Calculated properties

Compound  Symmetry  Case  Theory  Remark  Result  measured
SbTeSe3  P21/m  at 6 GPa  MS2  -  reflectance (589 nm) 58.76 %; n at 589 nm 4.693; extinction coefficient at 589 nm 3.620; n at 193 nm 1.063; extinction coefficient at 193 nm 1.837  -
MgWCo4Ga2  P4/mmm  -  vdW-DF-cx  -  reflectance (589 nm) 52.24 %; n at 589 nm 3.922; extinction coefficient at 589 nm 2.936; n at 193 nm 1.876; extinction coefficient at 193 nm 2.389  -
NiRu7  P-6m2  -1.5% equibiaxial strain in (10-10)  mTASK  -  reflectance (589 nm) 67.68 %; n at 589 nm 4.824; extinction coefficient at 589 nm 5.077; n at 193 nm 0.808; extinction coefficient at 193 nm 2.798  -
W2Ir3Zn  P4/mmm  -  HLE17  -  reflectance (589 nm) 62.85 %; n at 589 nm 4.245; extinction coefficient at 589 nm 4.266; n at 193 nm 1.252; extinction coefficient at 193 nm 2.540  -
4H-Ge  P63/mmc  +3% shear strain between [11-20] and [1-100]  AM05  doubtful: the k-mesh, or the interpolation on it, may be too coarse  reflectance (589 nm) 49.09 %; n at 589 nm 4.974  unstrained Ge (diamond, Fd-3m): refractive index = 4 (300 K)
Hg4Se3S  Cm  -  rev-vdW-DF2  doubtful: the cells may differ in a second way, such as a distortion that only some of them made, so their differences needn't come from the stated change  reflectance (589 nm) 40.01 %  -
PdPtCu2O4  P2/m  -3% uniaxial strain along [001], other dimensions held  GGA-PBEsol  -  reflectance (589 nm) 67.89 %; n at 589 nm 1.210; extinction coefficient at 589 nm 3.192; n at 193 nm 1.169; extinction coefficient at 193 nm 1.204  -
MgTaIr2  P4/mmm  -  r2SCAN meta-GGA  -  reflectance (589 nm) 46.52 %; n at 589 nm 4.225; extinction coefficient at 589 nm 2.075; n at 193 nm 1.563; extinction coefficient at 193 nm 2.643  -
Ta2Zn  Fmmm  uniaxial [010] strain of +2%, laterally clamped  WC  -  reflectance (589 nm) 53.87 %; n at 589 nm 3.125; extinction coefficient at 589 nm 3.175; n at 193 nm 1.365; extinction coefficient at 193 nm 2.452  -
BaLaTi2N5  P4/mmm  uniaxial strain ∥ [001]: +1.5%  BEEF-vdW  -  reflectance (589 nm) 28.40 %; n at 589 nm 2.938; extinction coefficient at 589 nm 0.951; n at 193 nm 2.060; extinction coefficient at 193 nm 1.237  -
Au2InGaS4  I-42m  -  r2SCAN meta-GGA  -  reflectance (589 nm) 24.63 %; n at 589 nm 2.839; extinction coefficient at 589 nm 0.573; n at 193 nm 2.205; extinction coefficient at 193 nm 1.763  -
AuZn5  P-62m  -  r2SCAN meta-GGA  -  reflectance (589 nm) 69.73 %; n at 589 nm 3.549; extinction coefficient at 589 nm 5.119; extinction coefficient at 193 nm 1.812  -
AgAuS2  C2/m  +2.25% equibiaxial strain in (010)  r²SCAN+D3(BJ)  -  reflectance (589 nm) 41.36 %; n at 589 nm 3.023; extinction coefficient at 589 nm 2.106; n at 193 nm 1.869; extinction coefficient at 193 nm 2.054  -
In4Al2Sb3As3  P3m1  -  GGA-PBEsol  -  reflectance (589 nm) 43.10 %; n at 589 nm 4.600; extinction coefficient at 589 nm 0.989; n at 193 nm 0.862; extinction coefficient at 193 nm 2.203  -
YLuC3N6  Cm  -  HSE06+BSE  -  reflectance (589 nm) 14.19 %; n at 589 nm 2.209  -
SbBi3  Im-3m  -  OFR2  -  reflectance (589 nm) 97.10 %; n at 589 nm 0.222; extinction coefficient at 589 nm 5.390; n at 193 nm 1.460; extinction coefficient at 193 nm 2.299  -